{"compound": "tetragonal Sc2InAl(101) surface", "space_group": "P4/mmm, #123", "method": "r2SCAN", "WF [eV]": 3.85}